DFT results

crystal, case, theory, remark, log10 of the uptake rate on TiSi2(001) over that on HfO2 (150 °C), log10 of the uptake rate on TiSi2(001) over that on HfO2 (250 °C)
bare C54-TiSi2(001) versus amorphous HfO2 with 6.7 OH per nm², "initial uptake of tetrakis(dimethylamido)hafnium after the inhibitor (dimethylamino)trimethylsilane (100 Pa; a layer with a one-molecule gap in each cell wherever it stays), precursor at 10 Pa", transition-state theory on rev-vdW-DF2//r²SCAN+rVV10 (no better than guessing on published processes), "this method missed its lab check on sticking probabilities; first steps on ideal surfaces, not a film's selectivity; one patch of a glass that a learned potential made; the slab has a lower form; this approach missed its lab check on selectivity; uptake on HfO2 is rough; uptake on TiSi2(001) is rough", 3.1, 4.3